First-principles data

Sr4AsNTe (Cmcm); r2SCAN + spin-orbit coupling (remark: The undoped crystal's own electrons and holes change the coefficient by 10 μV/K or more up to 10¹⁹ per cm³ at 900 K, and the second set's often at heavier doping and lower temperature too. Those values hang on the gap, and on giving electrons and holes the same relaxation time. r2SCAN usually makes a gap too narrow. HSE06 gives these bands a gap of 1.13 eV); Seebeck coefficient at zero doping and T = 300 K: -298 μV K⁻¹
Pd (001)–SiO2 (001) (α-cristobalite type) interface; r2SCAN+rVV10; interfacial distance: 2.18 Å
baghdadite (Ca3ZrSi2O9), antisite calcium on the zirconium sublattice, at the allowed chemical potentials that minimize its formation energy; r2SCAN with HSE06 band edges; formation energy E_f of the defect with charge +1 for a Fermi level at the top of the valence band: 2.15 eV
monoclinic Li3Ce2MnSe6 (C2/m); hybrid DFT (HSE06); calculated energy gap: 1.22 eV
hexagonal Sr4Nb2O9 (P63/m), electron transport; HSE06 + spin-orbit coupling; maximum power factor divided by relaxation time at 900 K: 8.6 ×10¹⁰ W/(m K² s)
orthorhombic Sr2SnS3F2 (Pnma), electron transport; HSE06 + spin-orbit coupling; Seebeck coefficient α for a doping density of 1e+18/cm³ at 600 K: -558 μV K⁻¹; Seebeck coefficient α for a doping density of 1e+19/cm³ at 600 K: -362 μV K⁻¹; Seebeck coefficient α for a doping density of 1e+20/cm³ at 600 K: -181 μV K⁻¹; Seebeck coefficient α for a doping density of 1e+21/cm³ at 600 K: -55 μV K⁻¹
Cr2Rh6Pd (C2/m); r2SCAN + spin-orbit coupling; orbital contribution to the Cr magnetic moment with spins oriented along [−0.62 0 1]: 0.008 μB; orbital contribution to the Cr magnetic moment with spins oriented along [1 0 0.84]: 0.017 μB; orbital contribution to the Pd magnetic moment with spins oriented along [1 0 0.84]: 0.025 μB
monoclinic PbAuAsO4 (P2/c); DFT (r2SCAN); EFG tensor eigenvalue V_zz for Au: -29.4 ×10²¹ V/m²; EFG asymmetry parameter η at the Au site: 0.93; magnitude of e²qQ/h at the Au site: 389 MHz; highest zero-field quadrupole resonance frequency of the Au nuclei: 221 MHz
BiHfIrO6 (P-31c); DFT (r2SCAN); Curie temperature T_C: 186 K; D_sw: 246 meV Å²; exchange stiffness: 1.6 pJ/m
orthorhombic Sc3NiIr (Pmmn); DFT (r2SCAN); EFG tensor eigenvalue V_zz for Ir: -9.16 ×10²¹ V/m²; EFG asymmetry parameter η at the Ir site: 0.22
tetragonal BiOF (001) covered by matlockite-type NdOCl (001); r2SCAN+rVV10 with HSE06 band edges (remark: 4f levels left out; this method missed its lab check); ΔE_c (NdOCl relative to BiOF): 2.69 eV
orthorhombic lithium triniobate (LiNb3O8) (Cmcm), carbon on the oxygen site, 4c site (0, 0.79, 0.25); r2SCAN with HSE06 band edges; E_c − ε(4+/3+): 1.25 eV
monoclinic La8Au2In (C2/m); DFT (r2SCAN); EFG tensor eigenvalue V_zz for Au: -13.0 ×10²¹ V/m²; EFG asymmetry parameter η at the Au site: 0.80; magnitude of e²qQ/h at the Au site: 172 MHz; highest zero-field quadrupole resonance frequency of the Au nuclei: 94.9 MHz
tetragonal ZrPt2Ag (P4/mmm); DFT (r2SCAN); EFG tensor eigenvalue V_zz for Pt: -16.7 ×10²¹ V/m²; EFG asymmetry parameter η at the Pt site: 0.00
Au (111)–anti-CdI2-type Ta2C (0001) interface; r2SCAN+rVV10; adhesion work (no more than twice the surface energy of the metal): 2.67 J/m^2
monoclinic Y3AuSn3 (C2/m), recoil-free γ-ray resonance absorption by gold-197; DFT (r2SCAN); quadrupole splitting (QS) at the Au site: 0.80 mm/s; EFG tensor eigenvalue V_zz for Au: 7.34 ×10²¹ V/m²; EFG asymmetry parameter η at the Au site: 0.41